Simulation summary

Within derived from a search for surface states (r2SCAN), double perovskite Nd<sub>2</sub>MgTiO<sub>6</sub> (remark: may differ on a face or cut of like energy; 4f levels left out) is found to have a share of the crystal's semilocal gap that the face keeps of 86 %. Within r2SCAN+rVV10, the Sm<sub>2</sub>(SeO<sub>3</sub>)<sub>3</sub> (100) surface [P-1] (remark: 4f levels left out) is found to have a semilocal electron affinity of 2.69 eV and a semilocal ionisation energy of 6.96 eV. Within r2SCAN meta-GGA, SrGaAlS<sub>4</sub> [P4/nbm] is found to have a density of 3.11 g/cm³, an energy above competing phases of 21 meV/atom and a cohesive energy of 4.38 eV/atom. The (20-1) surface of Ti8C4O3 [C2/m] was studied in r2SCAN meta-GGA, where its surface energy equals 1.66 J/m². Sr<sub>7</sub>MgMn<sub>4</sub>Fe<sub>4</sub>O<sub>24</sub> [R3m] was studied in r2SCAN meta-GGA, where its density equals 5.52 g/cm³, its energy above competing phases equals 74 meV/atom, its cohesive energy equals 5.21 eV/atom and its states at Fermi level equals 0.07 per eV per atom. A neutral vacancy on the zinc sublattice in ZnSc<sub>4</sub>N<sub>3</sub> [P6<sub>3</sub>/mmc] (at the Zn-rich extreme) was studied in r2SCAN meta-GGA, where its formation energy equals 1.25 eV. Mg<sub>7</sub>Hg<sub>4</sub>Zn<sub>4</sub>GeS<sub>16</sub> [I-4] was studied in r2SCANh, where its magnetic moment equals 0.00 μB per atom. Mo3Fe3C [Fd-3m] was studied in r2SCAN meta-GGA, where its energy of the cheapest swap of two unlike atoms equals 0.93 eV. Scandium replacing strontium in CaFe2O4-type SrIn<sub>2</sub>O<sub>4</sub> was studied in a hydrogen-like model (on r2SCAN's band mass) (remark: a hydrogen-like estimate), where its defect's donor level by HSE06, below the conduction-band bottom equals 0.02 eV and its defect's deepest level by HSE06, from the nearer band edge equals 0.02 eV. A neutral vacancy on the oxygen sublattice in pyrochlore Lu<sub>2</sub>Ru<sub>2</sub>O<sub>7</sub> (at the O-rich extreme) was studied in r2SCAN+U, where its formation energy equals 3.69 eV. Within r2SCAN+rVV10, the (011) surface of Tl4Nb4O13 [Pmma] is found to have a surface energy of 1.51 J/m². A neutral vacancy on the nitrogen sublattice in GaAl<sub>2</sub>N<sub>3</sub> [Cm] (at the N-rich extreme) was studied in r2SCAN meta-GGA, where its formation energy equals 4.62 eV. Within a hydrogen-like model (on r2SCAN+rVV10's band mass), bismuth replacing zinc in ZnSnSbAs [Cc] (remark: a hydrogen-like estimate) is found to have a defect's donor level by HSE06, below the conduction-band bottom of 0.00 eV and a defect's deepest level by HSE06, from the nearer band edge of 0.00 eV. the CdNi<sub>4</sub>O<sub>8</sub> (01-18) surface [R-3m] was studied in r2SCAN meta-GGA, where its ionization energy equals 6.37 eV. Measurements on As2Se3 (phase not stated) find an electronic permittivity of 8.8 (along c, 300 K). Within r2SCAN meta-GGA, As<sub>2</sub>Se<sub>3</sub> [C2/m] is found to have an electronic permittivity by r2SCAN of 17.48. Within r2SCAN+rVV10, the α-Hg (10-10) surface [R-3m] is found to have a surface energy of 0.52 J/m².